First-principles data

[r2SCAN] WMo₃Se₇Te (Pm, monoclinic), neutral Mo monovacancy (next to 4 Se and 2 Te), 24-site supercell, all Δμ = 0 relative to the elemental phases (remark: doubtful: it includes the strain energy of another functional's geometry): defect formation energy = 4.40 eV
[r²SCAN+D3(BJ)] In₅Ga₃P₆As₂ (Pm, monoclinic), neutral P monovacancy (site 5 of 6), 32-site supercell, all Δμ = 0 relative to the elemental phases (remark: doubtful): defect formation energy = 2.68 eV
[PBEsol] K₂IrF₆ (P3̄m1, trigonal), neutral Ir-on-K antisite defect, 27-site supercell, all Δμ = 0 relative to the elemental phases: defect formation energy = 7.71 eV
[LAK] CsMg₄As₃ (P4/mmm, tetragonal), neutral Cs self-interstitial, 32-site supercell, all Δμ = 0 relative to the elemental phases (remark: doubtful: it includes the strain energy of another functional's geometry): defect formation energy = 3.13 eV
[HSE06] In₂Ga₃As₃Sb₂ (Cm, monoclinic), neutral In-on-Ga antisite defect (next to 3 As and 1 Sb), 30-site supercell, all Δμ = 0 relative to the elemental phases (remark: doubtful: it includes the strain energy of another functional's geometry): defect formation energy = 0.11 eV
[PBEsol] Hf3Se2, neutral Se vacancy in a sheet, 20-atom cell, Hf-rich: defect formation energy = 1.35 eV
[HSE06] Ga₇AlSb₈ (Pmm2, orthorhombic), neutral Ga monovacancy (site 3 of 5), 32-site supercell, all Δμ = 0 relative to the elemental phases (remark: doubtful: it includes the strain energy of another functional's geometry): defect formation energy = 2.86 eV
[PET-OMat-S (machine-learned potential)] Cd5ZnS4Te2 (P3m1), neutral S vacancy (site 2 of 4), 36-atom cell, from the pure elements: defect formation energy = 2.53 eV
[PBEsol] GeSiO₄ (P222₁, orthorhombic), neutral O monovacancy (next to 2 Si), 24-site supercell, all Δμ = 0 relative to the elemental phases: defect formation energy = 5.32 eV
[LDA] ZrIr₂Zn (Fm3̄m, cubic), neutral Ir monovacancy, 32-site supercell, all Δμ = 0 relative to the elemental phases (remark: doubtful: it includes the strain energy of another functional's geometry): defect formation energy = 2.04 eV
[PET-MAD-S 1.6 (machine-learned potential)] ScHf₅N₆ (C2/m, monoclinic), neutral N monovacancy (site 2 of 2), 36-site supercell, all Δμ = 0 relative to the elemental phases: defect formation energy = 3.63 eV
[OFR2] WCr2BiO8 (Cmmm), neutral W-on-Cr antisite, 24-atom cell, from the pure elements (remark: doubtful: it includes the strain energy of another functional's geometry): defect formation energy = -0.15 eV
[r²SCAN-L] Mg₃RuZn₈ (P3m1, trigonal), neutral Zn monovacancy (site 1 of 4), 36-site supercell, all Δμ = 0 relative to the elemental phases (remark: doubtful: it includes the strain energy of another functional's geometry): defect formation energy = 0.67 eV
[r2SCAN] TaPd₅Al (P4/mmm, tetragonal), neutral Pd monovacancy (12-fold site), 28-site supercell, all Δμ = 0 relative to the elemental phases: defect formation energy = 2.14 eV
[vdW-DF2] ZnSb₂Te (R3m, rhombohedral), neutral Zn-on-Te antisite defect, 28-site supercell, all Δμ = 0 relative to the elemental phases (remark: doubtful: it includes the strain energy of another functional's geometry): defect formation energy = 2.18 eV
[PBEsol] Ba₂TaAs₃ (Cmcm, orthorhombic), neutral Cu interstitial, 24-site supercell, all Δμ = 0 relative to the elemental phases: defect formation energy = 1.10 eV